Computed values

Au2Ag5Cu (Pbam)
functional: DFT (r2SCAN)
Bader partial charge averaged over Cu sites: 0.26 e
Bader partial charge averaged over Ag sites: 0.08 e
Bader partial charge averaged over Au sites: -0.34 e